Computed values

## calcium difluoride (Fm-3m), substitutional platinum impurity at the calcium site
r²SCAN results
remark: this charge state isn't settled
Pt–F nearest-neighbour bond length for charge 0: 1.98 Å
Pt displacement from the ideal lattice site, charge state 0: 1.19 Å
Pt–F nearest-neighbour bond length for charge -1: 2.10 Å
Pt displacement from the ideal lattice site, charge state -1: 1.14 Å
Pt–F nearest-neighbour bond length for charge -2: 2.02 Å
Pt displacement from the ideal lattice site, charge state -2: 1.23 Å